Task: estimate the RPBE result for an ordered alloy with Pt substituting for 1 of 16 Cu atoms in Cu (Fm-3m, No. 225) (neutral Cu15Pt cell of symmetry Im-3m, in tension along [110], other stresses relaxed) (remark: not checked against measurements; earlier instabilities weren't tested).
Answer: tensile σ_ideal (first true-stress peak) 4.55 GPa, engineering tensile strain at peak stress 7.5 % and relative change in theoretical tensile strength σth vs. the pure host 2.6 %

Task: estimate the GGA-PBEsol result for an ordered alloy with Cr substituting for 1 of 16 Ru atoms in Ru (P6_3/mmc, No. 194) (neutral Ru15Cr cell of symmetry P-6m2, in tension along [0001], other stresses relaxed) (remark: not checked against measurements; earlier instabilities weren't tested; the pure host has one before its peak).
Answer: tensile σ_ideal (first true-stress peak) 44.9 GPa, engineering tensile strain at peak stress 11 % and relative change in theoretical tensile strength σth vs. the pure host -5.7 %